Calculated properties

Crystal & Case & Theory & Volume per cation [Å3] & Half the trace of the in-plane stress tensor (tensile positive) [GPa] \\
\hline
vacancy-compensated Ca-doped Pca2₁ ZrO₂, Ca on 3.12% of cation sites and vacancies on 1.56% of O sites & lattice-matched to the polar phase's (111) plane under -2% biaxial strain, own minimum-energy orientation, cation disorder from a single Zr₃₁CaO₆₃ SQS & r2SCAN+rVV10 & 33.33 & -7.7 \\